compound; space group; case; theory; remark; result
AgCu3Au3; I4mm; -; EAM (force field); -; "G_VRH 33.59 GPa; E_VRH 93.08 GPa; elastic tensor component C11 175.6 GPa; elastic tensor component C12 103.7 GPa; elastic tensor component C13 128.1 GPa; elastic tensor component C33 147.1 GPa"
CsZnBiBr6; P-31c; -; PET-MAD-S 1.6 (machine-learned potential); -; "elastic tensor component C44 5.93 GPa; polycrystalline Poisson's ratio ν (Hill average) 0.357; v_L (polycrystal) 2.465 km/s; aggregate shear-wave velocity V_S 1.163 km/s; Debye temperature Θ_D from the average sound velocity 114.2 K"
Cu2ZnSiO4; C2/m; -; DFT (r2SCAN); -; "lattice parameter a 11.39 Å; b lattice parameter 2.818 Å; lattice parameter c 5.231 Å; density 5.684 g/cm³; mean nearest-neighbour distance 1.840 Å; conventional unit cell angle β 97.98 deg"
RuAl2; I4/mmm; -; SCAN; -; "reflectance R at λ = 589 nm 43.75 %; index of refraction at 589 nm 4.699; extinction coefficient at 589 nm 0.968; index of refraction at 193 nm 2.276; extinction coefficient at 193 nm 2.493"
urea phase IV (CH4N2O); -; at 0.5 GPa; r2SCAN+D3(BJ); -; atomic volume 7.6 Å^3/atom
MgSb2O6; C2/m; -; DFT (r2SCAN); doubtful; direction-averaged hole mass m_h (harmonic mean) 3.851 m_0
BaPbIn4O8; Pm; -; hybrid DFT (HSE06); -; calculated min. direct gap 3.477 eV
TmCsTe2; R-3m; -; MACE-MPA-0 (machine-learned potential); -; atomic volume 39.3 Å^3/atom
Cs2SnF4I2; I4/mmm; -; PET-MAD-S 1.6+D3(BJ) (machine-learned potential); -; atomic volume 28.4 Å^3/atom
W2Ru5Ni; Amm2; -; DFT-PBEsol; -; lowest Γ-point phonon frequency excluding acoustic modes (imaginary reported as negative) 105.0 cm⁻¹
Sr2Al3GaSe8; Pm; -; vdW-DF-C09; -; electron band mass 0.23 m_0
orthorhombic CaVO3; Pnma; -; DFT-PBEsol; -; atomic volume 10.4 Å^3/atom